Computed values

crystal  symmetry  system  method  volume [Å³ per atom]
Ge2GaSbTe5  R3m  -  rev-vdW-DF2  28.8
trigonal ordered Sc<sub>0.5</sub>Al<sub>0.5</sub>N  P3m1  uniaxial strain ∥ [0001]: +1.5%  DFT-r2SCAN  12.4